{"compound": "LiBaBi", "space_group": "P63/mmc", "system": "(11-20) facet, thickness t = 9.9 Å", "method": "vdW-DF-cx", "EA [eV]": 2.19}
{"compound": "high-pressure uranic oxide", "system": "(100) facet, thickness t = 10.4 Å", "method": "HLE16", "ionization potential (IP) [eV]": 8.97}